Crystal, Space group, System, Method, Remark, Result
AgCu8In3, R3m, -, PET-OMat-S (machine-learned potential), -, ΔE_f -0.01 eV per atom
LaLu2Ni4Zn2, C2/m, -, MACE-MPA-0 (machine-learned potential), without LO-TO splitting, top zone-centre optical mode 232 cm^-1
Ba₂IrO₄, I4/mmm, -1% biaxial strain in the (001) plane, DFT-PBEsol, -, electronic DOS in a window of about ±0.2 eV centered on the Fermi energy 0.502 states/eV per atom; strain energy per atom 3.131 meV atom⁻¹; direction-averaged in-plane stress σ_ip (positive for tension) -3.318 GPa
Ba₂Ag₂Te₂Se, C2/m, -, DFT-r2SCAN, -, average distance from the Te site to its 2 nearest neighbors 2.767 angstrom
Ir₃Ni, P4/mmm, -, PET-OMat-S (machine-learned potential), -, atomic volume 13.6 Å^3/atom
InCr₄NiSe₈, F4̄3m, -, MACE-MPA-0 (machine-learned potential), without LO-TO splitting, top zone-centre optical mode 266 cm^-1
In₂ZnSiO₄, C2/m, -, SCAN+rVV10, -, electronic DOS in a window of about ±0.2 eV centered on the Fermi energy 0.025 states/eV per atom
HfCd, P4/nmm, -, vdW-DF2, -, electronic DOS in a window of about ±0.2 eV centered on the Fermi energy 0.624 states/eV per atom; mean magnitude of the group velocity on the Fermi surface 4.307 10⁵ m/s; G_Hill 22.25 GPa; Hill Young's modulus E_H 59.41 GPa; single-crystal elastic constant C11 136.2 GPa; single-crystal elastic constant C12 17.19 GPa